First-principles data

calcium tin telluride (CaSnTe2) [P4/mmm] by DFT-LDA -> E_form -0.97 eV per atom
HgCd2SnS4 [Cmmm] by GGA-PBEsol -> average DOS within approximately ±0.2 eV of the Fermi level 0.225 states/eV per atom
TiSn2NbSe8 [P3m1], -3% biaxial strain in the (0001) plane, other dimensions held by OFR2 -> average DOS within approximately ±0.4 eV of the Fermi level 0.288 states/eV per atom
C4Br2F6Te [C2/c] by r²SCAN+D3(BJ) -> V/N 18.3 A^3/atom
silver zinc indium sulfide (Ag2ZnIn2S5) [Cm] by PET-MAD-S 1.6 (machine-learned potential) -> V/N 23.5 A^3/atom
tin sulfide (Sn3S) [Pmm2], biaxial ε∥ = +2%, (001) plane by GGA-PBEsol -> strain energy 6.140 meV per atom, mean in-plane normal stress in the tension-positive convention 1.879 GPa
PtPdSe2O6 [P-1] by DFT-LDA -> orientationally averaged effective hole mass (harmonic average) 2.499 m_e
Sc4CGa2 [I4/mmm], in the unit cell of Y4CGa2 by AM05 (remark: doubtful: the average over energy may be far from the value at the Fermi level itself, and can even change the other way) -> average DOS within approximately ±0.2 eV of the Fermi level 0.302 states/eV per atom